Calculated properties

[HSE06 on r2SCAN geometries] InGaZnO4 (amorphous, quench rate = 270 K/ps), In atom (bonded to 5 O and 1 H; to 6 O without the defect; 2.06 Å from the defect) at an O vacancy holding one H (charge -1; as H on metal; the missing O was bonded to 2 In and 2 Zn; nearest metals Zn at 1.8 Å, In at 2.1 Å, Zn at 2.1 Å, In at 2.4 Å and Ga at 3.3 Å) (remark: such values missed their lab check, which had only other elements; a learned potential made the glass; it may ionize in a larger cell; metals trap two of the electrons, and in HSE06 such forms are almost never as stable as charge +1): ¹¹⁵In quadrupolar coupling constant C_Q = 284 MHz